First-principles data

According to r2SCAN meta-GGA, Ba2CaPd3O6 (Fmmm) has a theoretical E_gap of 1.7 eV.
According to r2SCAN meta-GGA, K₂Cd₂O₃ (P2₁/c) has a theoretical E_gap of 1.1 eV.
According to r2SCAN+rVV10, CsErS2 (R-3m) (remark: 4f levels left out) has a theoretical E_gap of 2.4 eV.
At the r2SCAN+rVV10 level, CH4LiO3P (P21/c) shows a theoretical E_gap of 6.4 eV.
According to r2SCAN+rVV10, Ag₂SnTeSe₂ (Cmc2₁) has a theoretical E_gap of 0.2 eV.
At the r2SCAN meta-GGA level, ReTeS (F-43m) shows a theoretical E_gap of 0.2 eV.
According to r2SCAN meta-GGA, PdSO4 (C2/c) has a theoretical E_gap of 1.5 eV.
At the r2SCAN meta-GGA level, In₃VO₇ (Cmcm) shows a theoretical E_gap of 1.7 eV.
At the r2SCAN+rVV10 level, CaCl2·2H2O (Pbcn) shows a theoretical E_gap of 6.0 eV.
At the r2SCAN meta-GGA level, BaTiTeO6 (P312) shows a theoretical E_gap of 3.0 eV.
According to r2SCAN+rVV10, Cs₅Nb₂S₄Cl₉ (Immm) has a theoretical E_gap of 1.9 eV.
At the r2SCAN meta-GGA level, rhombohedral CaUO₄ shows a theoretical E_gap of 2.5 eV.